DFT results

Formula & Space group & System & Method & Remark & Result \\
\hline
trigonal Sn$_{2}$HgSeTe$_{2}$ & P3m1 & - & rSCAN & - & calculated bandgap 0.00 eV \\
beta-silicon nitride & P6$_{3}$/m & +2.4% uniaxial strain along [1-100] & GFN1-xTB (tight binding) & - & harmonic average of the effective mass of holes over crystal directions 1.742 m0; strain energy 4.757 meV per atom; uniaxial stress (tension positive) 5.695 GPa \\
In2PAs & R3m & -1.2% biaxial strain in the (0001) plane & PW91 & doubtful: it includes the strain energy of another functional's geometry & strain energy 1.869 meV per atom \\
tetragonal Cu$_{2}$GaAlS$_{4}$ & I$\bar{4}$ & - & DFT-PBE & doubtful & calculated bandgap 1.04 eV \\
hexagonal B$_{2}$NAs & P$\bar{6}$m2 & - & rev-vdW-DF2 & - & unit cell dimension a 3.055 Å; density 3.428 g cm⁻³; average nearest-neighbour interatomic distance 1.764 Å \\
orthorhombic CoPd$_{4}$Ga & Pnma & - & DFT-PBE & - & unit cell dimension a 11.11 Å; unit cell dimension b 3.918 Å; c lattice constant 8.076 Å \\
rhombohedral SrCaNCl & R3m & - & PET-OMAD-S (machine-learned potential) & - & lowest zone-centre optic mode frequency (negative when imaginary) 116.5 1/cm \\
monoclinic Pt$_{3}$NiGeSi$_{3}$ & Pm & - & DFT-r2SCAN & - & unit cell dimension a 5.522 Å; unit cell dimension b 3.555 Å; c lattice constant 5.972 Å; density 11.34 g cm⁻³; average nearest-neighbour interatomic distance 2.399 Å; β (conventional cell) 90.58 ° \\